First-principles data

MgGeP2 [I-42d], element: Mg; DFT-PBEsol; mean ²⁵Mg magnetic shielding σ_iso 467.1 ppm; spread of ²⁵Mg's shielding between its sites 0 ppm